Calculated properties

compound; space group; case; functional; remark; calculated band gap [eV]
ScAgS2 (scandium silver sulfide); R3m; (11-20)-oriented surface, film 3.7 angstroms in thickness; DFT-HSE06; -; 3.06
cubic AgCs2SbCl6; -; -; DFT-HSE06; -; 2.31
ZnMgHg2Cd2Te6; C2; -; DFT-PBEsol; doubtful: it relaxed to a cell whose proportions differ from the given one's by over 8%; 0.41
SnRb2Br2I4; Imm2; -; HSEsol; -; 1.15